DFT results

| Compound | Symmetry | Case | experiment | Theory | Remark | Result |
|---|---|---|---|---|---|---|
| Y4RhTe3 | Cmmm | - | - | GGA-PBEsol | - | energy of formation -1.20 eV/atom |
| Au₂ScYSi₂ | P3m1 | - | - | r2SCAN+rVV10 | doubtful: the average over energy may be far from the value at the Fermi level itself, and can even change the other way | density of states within about 0.2 eV of the Fermi level 0.467 states/eV per atom |
| Ni₂Pd₂CoMn | P2/m | - | - | GGA-PBEsol | - | longitudinal speed of sound in a polycrystal 5.301 km/s; transverse speed of sound in a polycrystal 2.679 km/s; elastic Debye temperature 387.6 K |
| PtTiHfS₆ | Cm | lattice fixed to that of HfZrPtS₆ | - | HSE06 hybrid DFT | - | theoretical smallest direct gap 1.549 eV |
| Zr₂N₂O | C2/m | (100) in-plane biaxial strain of +3%, no out-of-plane cell relaxation | - | r2SCAN meta-GGA | - | mean in-plane stress, positive in tension 13.76 GPa |
| C₅H₁₆N₂O₁₀P₂ | P-1 | under 2 GPa pressure | - | r2SCAN+D3(BJ) | doubtful: the cell isn't fully relaxed | mean electron mass 8.64 m_e |
| Co₄NbTi | F-43m | - | - | GGA-PBEsol | - | volume 11.9 Å³/atom |
| Pd₆CoFe | P4/mmm | under 10 GPa pressure | - | r2SCAN meta-GGA | - | density of states within about 0.2 eV of the Fermi level 0.718 states/eV per atom; spin polarisation near the Fermi level -51.02 %; largest spin moment on one atom 3.440 μB |
| CdSeO4 | Cmcm | - | CdSeO4 (phase not stated): formation enthalpy = -633 kJ/mol (single crystal, 298 K) | optPBE-vdW | - | energy of formation -0.96 eV/atom |
| Ni₆CrSb | P4/mmm | - | - | GGA-PBEsol | - | net moment 0.29 μB/atom |
| BiAlCa₂O₆ | Fm-3m | - | - | r2SCAN+rVV10 | - | theoretical band gap 1.17 eV |
| TaZr₂VSi₄ | Pmmm | under 12 GPa pressure | - | WC | - | density of states within about 0.2 eV of the Fermi level 0.462 states/eV per atom |